Relaxed structures from a DFT study of C on Si's site at the Si core of the basal 90° Shockley partial in SiC (P63mc)

They can include metastable forms and reference structures, such as a clean host or a free molecule. Learned potentials proposed many of the starting structures, and made any amorphous part.

The defect in the dipole's cell (C449Si447), relaxed in r2SCAN:
896
Lattice="19.5304 -20.1947 -1.4829 17.7455 20.1947 1.5496 0 0 12.3107" pbc="T T T"
C 7.011 -2.981 -0.084
Si 5.333 -2.256 -0.105
C 19.104 -17.973 -0.037
Si 20.902 -17.349 -0.037
C 20.984 -15.454 -0.012
C 15.687 -15.425 -0.016
Si 17.461 -14.803 -0.01
Si 22.776 -14.829 -0.005
C 17.496 -12.909 0.012
C 22.814 -12.923 0.022
Si 15.732 -12.276 0.013
Si 21.041 -12.288 0.02
Si 26.39 -12.315 0.046
C 10.423 -10.415 0.024
C 15.73 -10.396 0.033
C 21.051 -10.392 0.04
Si 13.955 -9.779 0.033
Si 19.27 -9.76 0.041
Si 24.62 -9.748 0.049
C 8.645 -7.952 0.005
Si 10.417 -7.357 0.038
C 31.816 -5.317 0.026
Si 6.934 -4.853 -0.033
Si 28.18 -4.574 0.036
C 33.738 -2.812 -0.009
C 28.17 -2.6 0.001
Si 31.969 -2.15 -0.025
C 26.401 -10.396 0.052
C 13.937 -7.9 0.052
C 19.249 -7.863 0.061
C 24.616 -7.83 0.065
C 29.977 -7.824 0.052
Si 15.693 -7.258 0.061
Si 21.021 -7.23 0.067
Si 26.4 -7.177 0.067
C 10.411 -5.508 0.062
C 15.642 -5.374 0.086
C 20.967 -5.338 0.089
C 26.384 -5.255 0.081
Si 12.137 -4.818 0.085
Si 17.39 -4.726 0.092
Si 22.737 -4.692 0.096
C 12.083 -2.933 0.133
C 17.276 -2.833 0.116
C 22.62 -2.798 0.126
Si 15.48 -2.217 0.126
Si 20.792 -2.185 0.121
Si 26.225 -2.073 0.132
C 20.575 -0.301 0.14
Si 18.77 0.327 0.13
Si 10.32 -2.407 0.157
C 15.255 -0.331 0.153
Si 13.428 0.28 0.199
Si 24.046 0.372 0.196
C 25.841 -0.218 0.301
C 9.897 -0.574 0.453
C 8.309 -0.559 1.101
C 29.621 -0.193 1.301
C 4.438 -2.879 1.446
Si 7.889 -2.393 1.442
C 2.931 -0.324 1.41
Si 4.759 0.288 1.364
Si 31.411 0.386 1.423
C 4.939 2.18 1.428
Si 6.779 2.766 1.437
Si 18.245 -17.335 1.505
C 23.658 -15.474 1.53
C 18.327 -15.443 1.525
Si 14.83 -14.777 1.527
Si 20.11 -14.814 1.53
C 14.852 -12.894 1.549
Si 7.765 -7.351 1.538
C 7.779 -5.495 1.521
C 31 -2.758 1.528
Si 2.714 -2.221 1.451
Si 34.672 -2.187 1.523
Si 29.209 -2.05 1.499
C 34.881 -0.293 1.487
Si 36.685 0.329 1.498
C 31.585 2.275 1.496
Si 33.359 2.881 1.51
Si 28.164 3.022 1.525
C 6.821 4.675 1.494
C 28.176 4.87 1.54
Si 29.945 5.452 1.538
Si 10.437 10.439 1.544
C 15.805 12.31 1.53
C 21.101 12.282 1.534
Si 17.589 12.93 1.527
Si 22.871 12.887 1.535
Si 12.246 12.975 1.528
C 17.647 14.822 1.504
C 22.909 14.762 1.51
Si 19.437 15.447 1.499
Si 14.103 15.484 1.502
C 19.556 17.344 1.467
Si 17.813 17.991 1.468
C 20.15 -12.915 1.554
C 25.489 -12.946 1.577
Si 13.086 -12.271 1.551
Si 18.381 -12.284 1.555
Si 23.713 -12.296 1.567
C 13.08 -10.405 1.569
C 18.385 -10.394 1.575
C 23.725 -10.39 1.583
Si 11.303 -9.806 1.568
Si 16.609 -9.765 1.576
Si 21.942 -9.755 1.583
Si 27.294 -9.747 1.594
C 11.298 -7.945 1.578
C 16.586 -7.875 1.597
C 21.928 -7.851 1.602
C 27.298 -7.818 1.601
Si 13.05 -7.298 1.593
Si 18.35 -7.242 1.603
Si 23.707 -7.209 1.607
Si 29.082 -7.17 1.589
C 13.017 -5.424 1.62
C 18.293 -5.354 1.626
C 23.665 -5.309 1.628
C 29.094 -5.235 1.576
Si 9.541 -4.918 1.602
Si 14.75 -4.751 1.63
Si 20.052 -4.713 1.632
Si 30.926 -4.659 1.562
Si 25.445 -4.644 1.631
C 10.512 2.086 1.649
C 21.247 2.236 1.647
C 26.428 2.391 1.639
Si 12.306 2.771 1.648
Si 17.702 2.843 1.641
Si 22.986 2.88 1.646
C 12.241 4.674 1.605
C 17.618 4.733 1.612
C 22.92 4.763 1.611
Si 8.628 5.287 1.561
Si 14.026 5.335 1.604
Si 19.382 5.374 1.608
Si 24.662 5.433 1.596
C 8.638 7.22 1.555
C 14.001 7.243 1.579
C 19.347 7.268 1.584
C 24.642 7.302 1.577
C 29.95 7.321 1.558
Si 12.211 7.866 1.57
Si 17.567 7.886 1.579
Si 22.869 7.895 1.579
Si 28.176 7.922 1.562
C 12.218 9.779 1.551
C 17.564 9.776 1.557
C 22.856 9.766 1.562
Si 15.789 10.409 1.551
Si 21.093 10.399 1.556
Si 26.393 10.38 1.565
C 9.557 -3.087 1.667
C 14.65 -2.858 1.662
C 19.933 -2.819 1.656
C 25.351 -2.744 1.669
Si 12.867 -2.259 1.682
Si 18.125 -2.199 1.657
Si 23.486 -2.155 1.67
C 17.92 -0.313 1.671
C 23.217 -0.276 1.721
Si 16.107 0.312 1.683
Si 21.417 0.343 1.683
C 15.94 2.206 1.651
C 12.577 -0.376 1.765
Si 10.705 0.185 1.892
Si 26.622 0.546 1.883
Si 7.492 0.204 2.748
Si 28.831 0.549 2.805
C 5.619 -0.365 2.874
C 19.104 -17.973 3.041
Si 20.902 -17.349 3.041
Si 6.934 -4.855 3.045
C 7.011 -2.982 2.993
Si 5.332 -2.26 2.975
C 32.237 -0.263 2.976
Si 2.074 0.316 2.957
Si 34.037 0.348 3.02
C 7.686 2.103 2.967
C 2.242 2.209 2.98
C 34.205 2.238 3.046
C 29.006 2.396 3.042
Si 4.056 2.823 2.975
Si 30.765 2.944 3.044
Si 5.931 5.331 3.034
C 14.979 14.84 3.045
C 20.292 14.802 3.044
Si 22.071 15.419 3.04
Si 16.783 15.462 3.04
C 16.898 17.36 3.013
C 20.984 -15.454 3.066
C 15.687 -15.425 3.062
Si 17.461 -14.803 3.068
Si 22.776 -14.829 3.073
C 17.496 -12.909 3.09
C 22.814 -12.923 3.1
Si 15.733 -12.276 3.091
Si 21.041 -12.288 3.098
Si 26.39 -12.315 3.123
C 10.412 -10.414 3.107
C 15.732 -10.396 3.111
C 21.051 -10.392 3.117
C 26.401 -10.396 3.129
Si 13.957 -9.779 3.111
Si 19.27 -9.76 3.118
Si 24.62 -9.748 3.127
C 8.643 -7.952 3.084
C 13.938 -7.9 3.13
C 19.249 -7.863 3.138
C 24.616 -7.83 3.143
C 29.976 -7.824 3.129
Si 10.416 -7.357 3.116
Si 15.694 -7.258 3.139
Si 21.021 -7.23 3.144
Si 26.4 -7.177 3.144
C 10.409 -5.508 3.14
C 31.814 -5.316 3.104
Si 28.18 -4.574 3.114
C 33.737 -2.812 3.068
C 28.17 -2.6 3.078
Si 31.969 -2.15 3.053
Si 9.546 2.692 3.139
C 9.53 4.627 3.118
C 14.941 4.714 3.15
C 25.543 4.834 3.136
C 30.809 4.817 3.072
Si 11.323 5.298 3.133
Si 16.715 5.36 3.147
Si 22.031 5.385 3.146
Si 27.298 5.468 3.09
C 11.315 7.222 3.11
C 16.683 7.26 3.125
C 21.998 7.27 3.122
C 27.291 7.328 3.1
Si 9.534 7.866 3.094
Si 14.894 7.876 3.117
Si 20.226 7.892 3.126
Si 25.516 7.913 3.112
C 9.542 9.789 3.082
C 14.9 9.775 3.098
C 20.215 9.773 3.124
C 25.505 9.773 3.106
Si 13.117 10.418 3.089
Si 18.45 10.406 3.1
Si 23.734 10.387 3.098
C 13.132 12.329 3.07
C 18.461 12.3 3.071
C 23.738 12.259 3.078
Si 14.925 12.944 3.066
Si 20.238 12.914 3.069
C 15.643 -5.374 3.164
C 20.967 -5.338 3.166
C 26.384 -5.255 3.159
Si 12.136 -4.819 3.163
Si 17.391 -4.726 3.169
Si 22.737 -4.692 3.174
C 12.082 -2.933 3.211
C 17.276 -2.833 3.194
C 22.62 -2.798 3.204
Si 10.319 -2.408 3.235
Si 15.481 -2.217 3.203
Si 20.792 -2.185 3.198
Si 26.224 -2.073 3.211
C 15.256 -0.331 3.231
C 20.575 -0.301 3.217
Si 18.77 0.327 3.208
C 13.248 2.173 3.2
C 18.606 2.22 3.184
C 23.865 2.262 3.191
Si 15.022 2.822 3.184
Si 20.356 2.859 3.182
Si 25.568 2.972 3.176
C 20.275 4.748 3.155
Si 13.428 0.28 3.277
Si 24.046 0.372 3.274
C 25.84 -0.217 3.379
C 9.896 -0.575 3.531
C 8.308 -0.562 4.179
C 29.62 -0.194 4.379
Si 4.76 0.288 4.441
C 4.437 -2.889 4.526
Si 7.887 -2.397 4.521
Si 2.715 -2.223 4.528
C 2.932 -0.326 4.487
Si 31.411 0.386 4.501
C 4.939 2.18 4.506
Si 6.779 2.765 4.515
Si 17.814 17.988 4.547
C 18.009 19.885 4.519
Si 18.245 -17.336 4.582
C 23.658 -15.474 4.608
C 18.327 -15.443 4.603
Si 14.83 -14.776 4.605
Si 20.11 -14.814 4.608
C 14.852 -12.894 4.627
C 20.15 -12.914 4.632
Si 13.086 -12.271 4.629
Si 18.381 -12.284 4.633
Si 23.713 -12.296 4.644
C 13.08 -10.405 4.646
Si 11.304 -9.806 4.645
Si 7.761 -7.353 4.615
C 7.776 -5.499 4.598
Si 30.925 -4.659 4.64
C 30.999 -2.758 4.606
Si 34.671 -2.187 4.601
Si 29.209 -2.05 4.577
C 34.881 -0.293 4.564
Si 36.685 0.328 4.575
C 31.585 2.275 4.574
Si 33.359 2.881 4.587
Si 28.163 3.023 4.603
C 6.821 4.675 4.571
C 28.174 4.871 4.619
Si 8.628 5.287 4.638
Si 29.944 5.452 4.616
C 8.638 7.22 4.632
C 29.947 7.322 4.637
Si 12.208 7.865 4.647
Si 28.171 7.923 4.642
C 12.212 9.779 4.628
C 22.856 9.764 4.637
Si 10.434 10.439 4.621
Si 15.797 10.41 4.639
C 15.806 12.31 4.609
C 21.105 12.282 4.61
Si 17.589 12.929 4.607
Si 22.872 12.889 4.611
Si 12.245 12.975 4.605
C 17.647 14.82 4.584
C 22.909 14.762 4.587
Si 19.441 15.431 4.585
Si 14.101 15.485 4.579
C 19.558 17.334 4.55
C 25.489 -12.946 4.654
C 18.386 -10.394 4.653
C 23.726 -10.39 4.661
Si 16.61 -9.765 4.654
Si 21.942 -9.755 4.661
Si 27.294 -9.747 4.672
C 11.298 -7.944 4.655
C 16.586 -7.875 4.674
C 21.928 -7.851 4.68
C 27.298 -7.818 4.679
Si 13.05 -7.298 4.67
Si 18.35 -7.242 4.681
Si 23.707 -7.209 4.685
Si 29.081 -7.17 4.667
C 13.017 -5.424 4.698
C 18.294 -5.354 4.704
C 23.665 -5.31 4.706
C 29.094 -5.235 4.654
Si 9.538 -4.919 4.681
Si 14.75 -4.751 4.707
Si 20.053 -4.713 4.71
Si 25.445 -4.644 4.709
C 9.555 -3.089 4.745
C 14.65 -2.858 4.74
C 19.933 -2.819 4.734
C 25.351 -2.744 4.747
Si 18.125 -2.199 4.734
Si 23.486 -2.155 4.747
C 17.92 -0.313 4.748
C 10.512 2.085 4.726
C 15.941 2.207 4.729
C 21.248 2.233 4.725
C 26.427 2.394 4.718
Si 12.306 2.77 4.726
Si 17.704 2.844 4.719
Si 22.986 2.879 4.724
C 12.24 4.674 4.682
C 17.622 4.737 4.691
C 22.92 4.763 4.689
Si 14.024 5.334 4.682
Si 19.387 5.383 4.695
Si 24.661 5.434 4.674
C 13.997 7.242 4.657
C 19.356 7.29 4.682
C 24.64 7.303 4.654
Si 17.571 7.888 4.665
Si 22.867 7.894 4.657
C 17.587 9.777 4.657
Si 21.105 10.404 4.68
Si 26.376 10.381 4.651
Si 12.867 -2.26 4.76
C 12.577 -0.376 4.842
C 23.218 -0.277 4.799
Si 16.107 0.312 4.761
Si 21.417 0.341 4.76
Si 10.705 0.185 4.97
Si 26.621 0.548 4.961
Si 7.492 0.203 5.824
Si 28.831 0.55 5.883
C 5.62 -0.367 5.951
Si 2.075 0.315 6.034
C 7.686 2.102 6.045
C 19.104 -17.974 6.118
Si 20.902 -17.349 6.118
C 20.984 -15.454 6.143
C 15.687 -15.425 6.139
Si 17.461 -14.803 6.145
Si 6.924 -4.871 6.123
C 7.005 -2.993 6.071
C 33.737 -2.812 6.146
Si 5.331 -2.262 6.051
Si 31.968 -2.15 6.131
C 32.238 -0.263 6.053
Si 34.037 0.348 6.098
C 2.242 2.208 6.058
C 34.205 2.238 6.124
C 29.006 2.397 6.12
Si 4.056 2.823 6.053
Si 30.766 2.944 6.121
C 30.809 4.818 6.149
Si 5.931 5.331 6.111
C 13.13 12.329 6.147
Si 14.923 12.945 6.143
C 14.977 14.841 6.122
C 20.298 14.769 6.135
Si 22.069 15.405 6.121
Si 16.78 15.463 6.117
C 16.896 17.36 6.09
Si 22.776 -14.829 6.15
C 17.497 -12.909 6.168
C 22.815 -12.923 6.177
Si 15.733 -12.276 6.169
Si 21.041 -12.288 6.175
Si 26.39 -12.315 6.201
C 10.414 -10.413 6.179
C 15.732 -10.396 6.188
C 21.051 -10.392 6.195
C 26.401 -10.396 6.207
Si 13.958 -9.778 6.188
Si 19.271 -9.76 6.196
Si 24.62 -9.748 6.205
C 8.643 -7.951 6.16
C 13.938 -7.9 6.207
C 19.249 -7.863 6.216
C 24.616 -7.83 6.22
C 29.975 -7.824 6.207
Si 10.415 -7.357 6.193
Si 15.694 -7.258 6.216
Si 21.021 -7.23 6.222
Si 26.4 -7.177 6.222
C 10.409 -5.508 6.217
C 15.643 -5.374 6.241
C 20.967 -5.338 6.244
C 26.384 -5.255 6.236
C 31.814 -5.316 6.182
Si 12.136 -4.819 6.24
Si 17.391 -4.726 6.247
Si 28.18 -4.575 6.191
C 28.169 -2.601 6.156
Si 9.546 2.692 6.217
C 9.53 4.626 6.196
C 14.938 4.713 6.227
C 20.277 4.74 6.231
C 25.539 4.841 6.218
Si 11.322 5.297 6.211
Si 16.712 5.357 6.224
Si 22.029 5.385 6.225
Si 27.294 5.471 6.169
C 11.314 7.221 6.188
C 16.675 7.255 6.2
C 21.996 7.267 6.199
C 27.282 7.332 6.179
Si 9.533 7.866 6.172
Si 14.889 7.874 6.193
Si 20.241 7.919 6.231
Si 25.504 7.919 6.192
C 9.54 9.789 6.16
C 14.889 9.773 6.172
C 25.471 9.778 6.198
Si 13.111 10.418 6.164
Si 18.479 10.412 6.211
Si 23.682 10.393 6.188
C 18.457 12.299 6.152
C 23.736 12.258 6.151
Si 20.245 12.862 6.162
Si 22.737 -4.692 6.251
C 12.083 -2.934 6.288
C 17.276 -2.833 6.271
C 22.62 -2.798 6.281
Si 10.319 -2.409 6.312
Si 15.481 -2.217 6.281
Si 20.792 -2.185 6.276
Si 26.225 -2.073 6.288
C 15.255 -0.331 6.308
C 20.575 -0.301 6.295
Si 18.769 0.326 6.286
C 13.247 2.172 6.277
C 18.606 2.218 6.262
C 23.865 2.263 6.269
Si 15.021 2.821 6.262
Si 20.357 2.854 6.259
Si 25.566 2.977 6.255
C 20.307 9.834 6.346
Si 13.428 0.28 6.354
Si 24.046 0.372 6.352
C 25.84 -0.218 6.457
C 9.896 -0.575 6.608
C 8.308 -0.564 7.254
C 29.62 -0.193 7.457
Si 4.76 0.287 7.518
C 4.437 -2.889 7.6
Si 7.887 -2.398 7.595
Si 2.715 -2.224 7.602
C 2.932 -0.326 7.564
C 34.881 -0.293 7.642
Si 31.411 0.386 7.578
C 4.939 2.18 7.583
Si 6.779 2.765 7.592
C 6.821 4.675 7.649
C 19.556 17.335 7.623
Si 17.813 17.988 7.623
C 18.009 19.885 7.596
Si 18.245 -17.335 7.66
C 23.658 -15.474 7.685
C 18.327 -15.443 7.681
Si 14.83 -14.776 7.682
Si 20.11 -14.814 7.686
C 14.852 -12.894 7.704
C 20.15 -12.915 7.71
C 25.489 -12.946 7.732
Si 13.086 -12.271 7.705
Si 18.381 -12.284 7.71
Si 23.713 -12.296 7.722
C 13.08 -10.405 7.722
C 18.386 -10.394 7.73
C 23.726 -10.39 7.739
Si 11.304 -9.806 7.719
Si 16.61 -9.765 7.731
Si 21.942 -9.755 7.739
Si 27.294 -9.747 7.75
C 11.298 -7.945 7.732
Si 7.762 -7.353 7.693
Si 13.05 -7.298 7.748
Si 29.081 -7.17 7.745
C 7.776 -5.499 7.676
C 29.094 -5.235 7.732
Si 30.925 -4.659 7.718
C 30.999 -2.758 7.684
Si 34.671 -2.187 7.678
Si 29.209 -2.05 7.655
Si 36.686 0.328 7.653
C 31.585 2.275 7.652
Si 33.359 2.881 7.665
Si 28.164 3.023 7.68
C 28.174 4.872 7.696
Si 8.628 5.287 7.716
Si 29.944 5.453 7.693
C 8.638 7.22 7.71
C 13.995 7.241 7.734
C 19.341 7.258 7.739
C 24.613 7.33 7.732
C 29.947 7.322 7.714
Si 12.207 7.865 7.725
Si 17.562 7.881 7.734
Si 22.826 7.93 7.734
Si 28.171 7.924 7.717
C 12.211 9.779 7.706
C 17.551 9.769 7.712
C 22.659 9.832 7.716
Si 10.433 10.439 7.699
Si 15.782 10.409 7.706
C 21.094 10.389 7.709
Si 26.379 10.382 7.721
C 21.101 12.079 7.693
C 15.802 12.31 7.685
Si 22.853 12.833 7.691
Si 17.585 12.934 7.682
Si 12.244 12.975 7.683
C 22.892 14.726 7.666
C 17.644 14.823 7.66
Si 19.439 15.434 7.655
Si 14.1 15.485 7.657
C 16.586 -7.875 7.752
C 21.928 -7.851 7.758
C 27.298 -7.818 7.757
Si 18.35 -7.242 7.758
Si 23.707 -7.209 7.763
C 13.017 -5.424 7.775
C 18.293 -5.354 7.781
C 23.665 -5.31 7.783
Si 9.539 -4.919 7.757
Si 14.75 -4.751 7.785
Si 20.052 -4.713 7.787
Si 25.445 -4.645 7.787
C 9.556 -3.089 7.822
C 14.651 -2.858 7.817
C 19.933 -2.819 7.812
C 25.351 -2.744 7.824
Si 12.867 -2.26 7.837
Si 18.125 -2.2 7.812
Si 23.486 -2.155 7.825
C 17.92 -0.314 7.826
Si 16.106 0.311 7.838
Si 21.418 0.34 7.838
C 10.511 2.085 7.804
C 15.939 2.204 7.806
C 21.248 2.231 7.802
C 26.428 2.393 7.794
Si 12.305 2.77 7.803
Si 17.702 2.84 7.796
Si 22.985 2.879 7.801
C 12.239 4.673 7.76
C 17.616 4.729 7.767
C 22.917 4.763 7.766
Si 14.023 5.333 7.759
Si 19.381 5.369 7.763
Si 24.649 5.448 7.751
C 12.577 -0.377 7.92
C 23.218 -0.277 7.877
Si 10.705 0.185 8.047
Si 26.622 0.547 8.038
Si 7.492 0.203 8.901
C 5.619 -0.365 9.028
Si 28.831 0.55 8.96
C 7.011 -2.982 9.149
Si 5.332 -2.26 9.127
C 32.238 -0.263 9.131
Si 2.075 0.316 9.111
C 7.686 2.102 9.122
C 2.242 2.209 9.135
Si 4.056 2.823 9.13
C 20.306 9.835 9.085
C 19.104 -17.973 9.196
Si 20.902 -17.349 9.196
C 20.984 -15.454 9.221
C 15.687 -15.425 9.217
Si 17.461 -14.803 9.223
Si 22.776 -14.829 9.228
C 17.497 -12.909 9.245
Si 15.733 -12.276 9.246
C 8.643 -7.952 9.237
Si 6.934 -4.855 9.2
C 33.737 -2.812 9.224
C 28.17 -2.601 9.234
Si 31.969 -2.15 9.209
Si 34.037 0.348 9.175
C 34.205 2.238 9.201
C 29.007 2.397 9.197
Si 30.766 2.944 9.198
C 30.809 4.818 9.226
Si 5.931 5.331 9.189
Si 27.294 5.471 9.244
Si 20.241 7.919 9.239
C 9.54 9.789 9.239
C 14.889 9.773 9.248
C 25.471 9.778 9.246
Si 13.111 10.418 9.242
Si 18.479 10.412 9.207
Si 23.681 10.393 9.241
C 13.13 12.329 9.225
C 18.457 12.299 9.22
C 23.736 12.259 9.239
Si 14.923 12.945 9.22
Si 20.245 12.861 9.207
C 14.977 14.841 9.199
C 20.298 14.767 9.184
Si 22.069 15.405 9.192
Si 16.78 15.463 9.194
C 16.896 17.36 9.168
C 22.814 -12.923 9.255
Si 21.041 -12.288 9.253
Si 26.39 -12.315 9.279
C 10.412 -10.414 9.251
C 15.732 -10.396 9.266
C 21.051 -10.392 9.273
C 26.401 -10.396 9.285
Si 13.957 -9.779 9.265
Si 19.27 -9.76 9.274
Si 24.62 -9.748 9.283
C 13.938 -7.9 9.284
C 19.249 -7.863 9.294
C 24.616 -7.83 9.298
C 29.976 -7.824 9.285
Si 10.416 -7.358 9.27
Si 15.694 -7.258 9.294
Si 21.021 -7.23 9.3
Si 26.4 -7.177 9.3
C 10.409 -5.508 9.294
C 15.643 -5.374 9.319
C 20.967 -5.338 9.322
C 26.384 -5.255 9.314
C 31.814 -5.317 9.26
Si 12.136 -4.819 9.318
Si 17.391 -4.726 9.325
Si 22.737 -4.692 9.329
Si 28.18 -4.575 9.269
C 17.276 -2.833 9.349
C 18.606 2.218 9.339
C 23.865 2.263 9.346
Si 9.546 2.692 9.294
Si 15.021 2.821 9.34
Si 20.357 2.854 9.336
Si 25.566 2.976 9.329
C 9.53 4.626 9.274
C 14.938 4.712 9.305
C 20.277 4.74 9.305
C 25.538 4.841 9.287
Si 11.322 5.297 9.289
Si 16.712 5.357 9.3
Si 22.029 5.385 9.299
C 11.314 7.221 9.266
C 16.675 7.255 9.275
C 21.996 7.268 9.277
C 27.282 7.332 9.253
Si 9.533 7.866 9.25
Si 14.889 7.874 9.27
Si 25.504 7.92 9.265
C 12.082 -2.934 9.366
C 22.62 -2.798 9.359
Si 10.319 -2.408 9.389
Si 15.481 -2.217 9.359
Si 20.792 -2.185 9.354
Si 26.224 -2.073 9.366
C 15.255 -0.331 9.387
C 20.575 -0.301 9.373
Si 13.428 0.28 9.432
Si 18.769 0.326 9.363
Si 24.046 0.372 9.429
C 13.247 2.172 9.355
C 25.84 -0.218 9.534
C 9.896 -0.574 9.685
C 8.309 -0.56 10.333
C 29.621 -0.193 10.534
C 2.931 -0.325 10.641
Si 4.759 0.288 10.596
Si 18.245 -17.335 10.737
C 4.438 -2.88 10.68
Si 7.889 -2.393 10.674
Si 2.714 -2.222 10.68
Si 29.209 -2.05 10.732
C 34.881 -0.293 10.719
Si 36.685 0.329 10.73
Si 31.411 0.386 10.656
C 4.939 2.18 10.661
C 31.585 2.275 10.729
Si 6.779 2.765 10.67
Si 33.359 2.881 10.743
C 6.821 4.675 10.726
Si 21.105 10.404 10.741
C 17.647 14.819 10.735
C 22.909 14.762 10.745
Si 19.441 15.43 10.724
Si 14.101 15.485 10.735
C 19.558 17.333 10.695
Si 17.815 17.987 10.699
C 18.009 19.885 10.674
C 23.658 -15.474 10.763
C 18.327 -15.443 10.758
Si 14.83 -14.777 10.759
Si 20.11 -14.814 10.764
C 14.852 -12.894 10.781
C 20.15 -12.915 10.787
C 25.489 -12.946 10.81
Si 13.086 -12.271 10.783
Si 18.381 -12.284 10.788
Si 23.713 -12.296 10.8
C 13.08 -10.405 10.799
C 18.385 -10.394 10.808
C 23.725 -10.39 10.817
Si 11.303 -9.806 10.796
Si 16.609 -9.765 10.809
Si 21.942 -9.755 10.816
Si 27.294 -9.747 10.828
C 11.298 -7.945 10.809
C 16.586 -7.875 10.83
C 21.928 -7.851 10.835
C 27.298 -7.818 10.835
Si 7.765 -7.351 10.771
Si 13.05 -7.298 10.825
Si 18.35 -7.242 10.836
Si 23.707 -7.209 10.841
Si 29.082 -7.17 10.823
C 7.779 -5.495 10.754
C 29.094 -5.235 10.81
Si 9.541 -4.918 10.835
Si 30.926 -4.66 10.796
C 31 -2.758 10.761
Si 34.672 -2.187 10.756
Si 28.164 3.023 10.757
C 12.24 4.674 10.838
C 17.621 4.736 10.844
C 22.919 4.764 10.843
C 28.174 4.871 10.772
Si 8.628 5.287 10.794
Si 14.024 5.334 10.837
Si 19.386 5.382 10.832
Si 24.661 5.434 10.829
Si 29.944 5.452 10.77
C 8.638 7.22 10.788
C 13.997 7.242 10.812
C 19.355 7.288 10.796
C 24.639 7.303 10.811
C 29.947 7.322 10.79
Si 12.208 7.865 10.803
Si 17.57 7.888 10.804
Si 22.867 7.895 10.812
Si 28.171 7.923 10.793
C 12.213 9.779 10.784
C 17.587 9.776 10.768
C 22.856 9.764 10.798
Si 10.434 10.439 10.777
Si 15.797 10.41 10.773
Si 26.376 10.381 10.791
C 15.805 12.31 10.761
C 21.105 12.282 10.768
Si 17.589 12.928 10.757
Si 22.871 12.889 10.769
Si 12.245 12.975 10.761
C 13.017 -5.424 10.853
C 18.293 -5.354 10.859
C 23.665 -5.31 10.861
Si 14.75 -4.751 10.863
Si 20.052 -4.713 10.865
Si 25.445 -4.645 10.864
C 9.557 -3.087 10.9
C 14.651 -2.858 10.895
C 19.933 -2.819 10.89
C 25.351 -2.744 10.902
Si 12.867 -2.259 10.915
Si 18.125 -2.199 10.89
Si 23.486 -2.155 10.903
C 17.92 -0.314 10.904
Si 16.107 0.312 10.916
Si 21.417 0.341 10.916
C 10.512 2.085 10.881
C 15.941 2.207 10.884
C 21.248 2.233 10.88
C 26.427 2.394 10.87
Si 12.306 2.77 10.881
Si 17.704 2.844 10.874
Si 22.986 2.879 10.879
C 12.577 -0.376 10.998
C 23.218 -0.277 10.954
Si 10.705 0.186 11.125
Si 26.621 0.547 11.115
Si 7.493 0.205 11.98
Si 28.831 0.55 12.037
C 5.62 -0.362 12.107
C 32.238 -0.263 12.209
Si 2.074 0.316 12.19
C 7.686 2.104 12.2
C 2.242 2.209 12.213
Si 4.056 2.823 12.208
C 16.898 17.36 12.245
Si 34.037 0.348 12.253
C 34.205 2.238 12.279
C 29.006 2.397 12.274
Si 30.765 2.944 12.276
C 30.809 4.818 12.304
Si 5.931 5.331 12.267
Si 27.298 5.468 12.323
C 11.315 7.222 12.344
C 27.291 7.328 12.332
Si 9.534 7.866 12.328
Si 14.894 7.876 12.346
Si 20.226 7.892 12.345
Si 25.516 7.914 12.345
C 9.542 9.789 12.317
C 14.9 9.775 12.321
C 20.215 9.773 12.305
C 25.505 9.773 12.338
Si 13.117 10.417 12.317
Si 18.45 10.406 12.317
Si 23.734 10.387 12.331
C 13.132 12.329 12.302
C 18.461 12.3 12.301
C 23.738 12.259 12.312
Si 14.925 12.944 12.297
Si 20.237 12.914 12.3
C 14.979 14.84 12.276
C 20.292 14.802 12.276
Si 22.071 15.419 12.273
Si 16.783 15.462 12.271
C 13.248 2.173 12.433
C 18.606 2.22 12.417
C 23.865 2.262 12.424
Si 9.546 2.692 12.372
Si 15.022 2.822 12.417
Si 20.356 2.859 12.412
Si 25.568 2.972 12.408
C 9.53 4.627 12.351
C 14.94 4.714 12.382
C 20.275 4.748 12.381
C 25.543 4.834 12.369
Si 11.323 5.298 12.367
Si 16.715 5.36 12.377
Si 22.031 5.385 12.378
C 16.683 7.259 12.35
C 21.998 7.27 12.354
C 18.008 19.887 13.752
